| Formula | Space group | System | Theory | Remark | Substitutional energy [eV] |
|---|---|---|---|---|---|
| trigonal TaMoS₂Se₂ | P3m1 | substitutional I impurity at the Se site (site 1 of 4), sublattice concentration 1/12 | r2SCAN | doubtful: it includes the strain energy of another functional's geometry | 1.49 |
| monoclinic In₂Al₅As₆Sb | Cm | substitutional Pb impurity at the Al site (site 1 of 5), sublattice concentration 1/10 | PET-OMat-S (machine-learned potential) | - | 1.50 |
| tetragonal MgTiCu₄In₂ | P4/mmm | substitutional vanadium impurity at the Ti site, sublattice concentration 1/4 | r2SCAN | - | 1.17 |
| trigonal Mo₂C (dimolybdenum carbide) | P-31m | substitutional Co impurity at the Mo site, sublattice concentration 1/18 | PBEsol | - | 0.91 |
| monoclinic Zr₄Ta₂C₅ | C2/m | substitutional S impurity at the C site (site 2 of 3), sublattice concentration 1/15 | HSE06 | - | -0.05 |
| monoclinic PdAu | C2/m | substitutional Zn impurity at the Au site, sublattice concentration 1/18 | vdW-DF-C09 | doubtful: it includes the strain energy of another functional's geometry | -1.17 |
| tetragonal Cu₂ZnSnS₄ (copper zinc tin sulfide) | I-42m | substitutional Hg impurity at the Zn site, sublattice concentration 1/4 | PBEsol | - | 1.32 |
| Sn3O4 | P21/c | Cd substituting for Sn (6-fold site), 1 in 12 | r²SCAN+rVV10 | - | 3.66 |
| hexagonal HfNiP | P-6m2 | substitutional Al impurity at the Ni site, sublattice concentration 1/12 | r2SCAN | - | 2.09 |
| scheelite-type yttrium orthovanadate | - | substitutional Gd impurity at the Y site, sublattice concentration 1/4 | GAM | - | 0.11 |
| trigonal LuAuAl | P31m | substitutional In impurity at the Al site, sublattice concentration 1/9 | r2SCAN | - | 0.26 |
| Fe3Ge | Pm-3m | Ni substituting for Fe, 1 in 24 | PBEsol | - | -0.19 |
| Ga2AlSb3 | P31m | Sn substituting for Al, 1 in 6 | PET-MAD-S 1.6 (machine-learned potential) | - | 0.65 |
| monoclinic ScInTe₃ | Cc | substitutional Y impurity at the Sc site, sublattice concentration 1/6 | MS-PBEl | doubtful: it includes the strain energy of another functional's geometry | -0.51 |
| tetragonal Zr₂PdAu₃ | P4mm | substitutional Li impurity at the Pd site, sublattice concentration 1/4 | PET-OMat-S (machine-learned potential) | - | 1.19 |
| ZrTe | P-6m2 | Pb substituting for Zr, 1 in 18 | PBEsol | - | 3.16 |
| ferroelectric lithium tantalate | - | substitutional Si impurity at the O site, sublattice concentration 1/24 | r²SCAN+D3(BJ) | - | 9.66 |
| cubic PdAl₂ | Fm-3m | substitutional Pb impurity at the Pd site, sublattice concentration 1/16 | optB88-vdW | doubtful: it includes the strain energy of another functional's geometry | 2.63 |
| MgLa4Ru | F-43m | Pt substituting for Ru, 1 in 4 | PBEsol | - | -1.53 |
| monoclinic Ga₄Al₃N₃P₄ | Cm | substitutional S impurity at the N site (next to 4 Al), sublattice concentration 1/9 | LDA | doubtful: it includes the strain energy of another functional's geometry | 0.09 |
| Zr5Ga2Sb | Fmmm | Sn substituting for Sb, 1 in 4 | r2SCAN | - | 0.76 |
| trigonal VTe₂ (vanadium ditelluride) | P-3m1 | substitutional Zr impurity at the vanadium site, sublattice concentration 1/9 | rVV10 | - | -1.61 |
| CaIrO3 | Cmcm | In substituting for Ir, 1 in 6 | HSE06 | doubtful: it includes the strain energy of another functional's geometry | -1.13 |
| c-indium(III) oxide | - | substitutional Pt impurity at the In site (site 1 of 2), sublattice concentration 1/16 | r²SCAN+rVV10 | - | 4.16 |